First-principles data

rock-salt magnesia, Ca at the Mg position, neutral; GGA-PBEsol; interatomic separation r(Ca-O) for the 6 O atoms closest to Ca: 2.21 angstrom; Ca–O bond-stretching force constant (6 nearest O neighbours): 4.8 eV/Å²
non-crystalline Ga2O3, reaction Ga-O + H2O → Ga-OH + H-O of one molecule with one Ga-O bond, at one 1.84 Å bond picked as typical, with the attacked Ga bonded to 5 O, and the leaving O to 3 Ga at angles of 99° and 129° to the bond; PBE0-D3(BJ) on r2SCAN+rVV10 geometries (remark: the same calculation in r2SCAN+rVV10 missed its lab check on reaction energies; a learned potential made the glass; other bonds change too; the search is unsure in glasses with a metal; the attacked bond doesn't fully break); product-state energy with the free molecule plus empty glass as the zero of energy (negative = more stable): -0.25 eV
ScNiAl2 (Cmcm), r2SCAN structure, axes a < c < b; r²SCAN; product of bulk resistivity and electron mean free path for current along a, with constant mean free path: 11.7 ×10⁻¹⁶ Ω m²; ρλ along the b axis at constant λ: 16.3 ×10⁻¹⁶ Ω m²; ρ₀λ product along c (constant mean free path approximation): 24.2 ×10⁻¹⁶ Ω m²; ρ0λ from the directionally averaged conductivity in the constant-mean-free-path approximation: 15.9 ×10⁻¹⁶ Ω m²
Ru(C6H6)(CHD)/O2/CH3OH thermal ALD process for Ru on Ru(0001), doses: 10 Pa for 2 s then 100 Pa for 10 s then 100 Pa for 10 s, with 5 s purges, chd: 1,3-cyclohexadiene; a mean-field microkinetic model on rev-vdW-DF2 (worse than guessing on published processes) (remark: this model missed its lab check; the model has no sink for the precursor's carbon, so any that stays limits growth; no sign that the precursor is stable; rests on which adsorbates are assumed to crowd each other; the precursor may go on decomposing, so the real window may end far lower; the film may be impure); atomic layer deposition window, upper temperature (scanned 50–400 °C): 400 °C
a Ge dangling bond (backed by two Si and one Ge) with added F near the interface of SiO2 on relaxed Si0.25Ge0.75(001), 0.9 Å into the Si0.25Ge0.75 from interface 1; r²SCAN (remark: one site in one model; the site was built around H, so may be tight; a lower structure may be missing; not checked against measurements); Eb(F) at constant q = 0 (vs. free F atom, Eb > 0 means bound): 5.03 eV; energy gain upon attaching an isolated fluorine atom with the electron chemical potential at the VBM of Si0.25Ge0.75: 5.03 eV; binding energy with respect to free atomic fluorine for a mid-gap Fermi level in Si0.25Ge0.75 (positive means favourable): 4.80 eV; E_bind(F) (isolated-atom reference, exothermic positive, EF = E_CBM of Si0.25Ge0.75): 4.57 eV
Cl-covered W(110) at a coverage of 4.7 Cl atoms/nm², starting from the clean surface, reaction 1/2 Cl2(g) → Cl(surface), 0.85 nm² cell; RPBE//r2SCAN+rVV10 (remark: r2SCAN+rVV10 missed its lab check); average reaction energy from zero to this coverage: -2.32 eV; mean differential reaction energy over the coverage step from 3.5 per nm² to this coverage: -2.25 eV
peroxide defect (q = +2) formed by hole self-trapping in amorphous In-Zn oxide with In:Zn = 2:1, on atoms within a few Å of an O site at the top of the valence band, originally bonded to Zn at 1.88 Å, Zn at 1.90 Å, In at 2.05 Å, Fermi level at the conduction band minimum, against the perfect film; r²SCAN (remark: a learned potential made the glass; not checked against measurements, and a related check on crystals missed; one site in one model; the holes would rather be in the valence band); defect formation energy E^f[X^q] for q = +2: 1.78 eV
amorphous Si3N4 surface with 4.3 NH2 nm⁻² and 4.3 NH nm⁻², reaction CF3COOH → O2CCF3* + H* (opening one of the surface's Si-N bonds), 1.16 nm² cell, gas at 10 Pa; transition-state theory on r2SCAN+rVV10 (remark: this method missed its lab check on sticking probabilities; its edge-sharing tetrahedra may be unusually reactive; one patch of a glass that a learned potential made; the product can fall back, so it assumes a further step that takes 1 s; the slab has a lower form; with estimated vibrations); log10(r_net / s⁻¹) per site at 150 °C, competing reactions neglected: 3.7; log10(r_net / s⁻¹) per site at 250 °C, competing reactions neglected: 0.5; log10(r_net / s⁻¹) per site at 350 °C, competing reactions neglected: -1.8; log10(r_net / s⁻¹) per site at 450 °C, competing reactions neglected: -3.4
gas-phase reaction HMe-amd → CH3NHC(CH3)N + CH3, HMe-amd: N,N'-dimethylacetamidine; a collision-limit estimate on r2SCAN-D4//PBE0-D3(BJ) with Lindemann falloff (remark: not checked against measurements); upper-limit log10 k (k in s⁻¹) at 300 °C with 100 Pa of N2 as bath gas: -7.6
splitting of CHC(O)O* into co-products CO2* and CH* on the (211) face of rhodium; RPBE//rev-vdW-DF2 (remark: not checked against measurements); reaction energy with each species adsorbed separately: -0.49 eV
bare Si(100), with buckled dimers (p(2×2)), band of the wag of CH2 bonded to C and N (mixed with the umbrella of CH3 bonded to C; 3 modes per cell) at the reacting site after the step Hf(NEtMe)4 → Hf(NEtMe)3* + NEtMe*, 1.2 nm² cell; r2SCAN+rVV10 (remark: the product may have lower forms); contribution of the assigned motion to the band: 62 %
cubic boron arsenide (F-43m), Na at the B position; r2SCAN with HSE06 band edges (remark: not converged with the cell's size; may be too deep); transition level ε(0/+1) measured from the VBM: 0.47 eV; transition level ε(0/+1) measured down from the CBM: 1.36 eV
carbon (Fd-3m), substitutional F atom, charge +2, 1 unpaired electron, no free-carrier scattering, 1e20 defects/cm³; HSE06 (partly with r2SCAN force constants) + T-matrix and Boltzmann transport (remark: the same calculation in r2SCAN missed its lab check on dopants that give free carriers; leaves out scattering by the defect's spin or reorientation; from a small supercell, whose images affect the defect strongly); mean defect-induced phonon scattering rate at 4 THz: 0.88 ns⁻¹; mean defect-induced phonon scattering rate at 6 THz: 7.9 ns⁻¹; mean defect-induced phonon scattering rate at 8 THz: 270 ns⁻¹; mean defect-induced phonon scattering rate at 12 THz: 130 ns⁻¹; mean defect-induced phonon scattering rate at 16 THz: 130 ns⁻¹; mean defect-induced phonon scattering rate at 24 THz: 120 ns⁻¹
bare TiN(100) surface, bis(cyclopentadienyl)ruthenium adsorbed on a full inhibitor layer of bis(dimethylamino)dimethylsilane (bound by SiMe2(NMe2)2 → SiC4H12N* + C2H6N*; 1.1 per nm²), less one molecule per cell,, 1.78 nm² cell; optB88-vdW//r2SCAN+rVV10 (remark: not checked against measurements); molecular ΔE_ads (negative for binding): -0.88 eV
CH2N adsorbate on γ-phase TiAl(110) with Al termination; RPBE//rev-vdW-DF2 (remark: the same calculation in rev-vdW-DF2 missed its lab check); ΔE_form with CH4, NH3 and H2 gases as the energy reference: 1.15 eV
amorphous SiO2 film surface with an areal OH density of 4.1/nm², reaction O-H* + Hf(OtBu)4 → O-Hf(OtBu)3* + tBuOH (Hf(OtBu)4 = tetrakis(tert-butoxo)hafnium) at a full inhibitor layer of bis(dimethylamino)dimethylsilane (bound by SiMe2(NMe2)2 + H* → SiC4H12N* + C2H7N; 2.1 per nm²), 1.45 nm² cell, gas at 10 Pa; transition-state theory on HSE06-D3(BJ)//r2SCAN+rVV10 (remark: not checked against measurements; crowded by its periodic images; one patch of a glass that a learned potential made; the slab has a lower form; with estimated vibrations); Arrhenius activation energy of the surface reaction starting from the adsorbed state at 250 °C: 1.82 eV; log10(k/s⁻¹) from the adsorbed state at 250 °C: -6.7